Computed values

hexagonal ordered Hf0.75Zr0.25 in P-6m2, #187 was studied in PET-OMat-S (machine-learned potential), where its VRH shear modulus G equals 52.65 GPa, its Hill-averaged Young's modulus equals 134.7 GPa, its elastic stiffness constant C11 equals 172.1 GPa, its elastic stiffness constant C12 equals 60.79 GPa, its elastic stiffness constant C13 equals 63.76 GPa and its elastic stiffness constant C33 equals 197.7 GPa.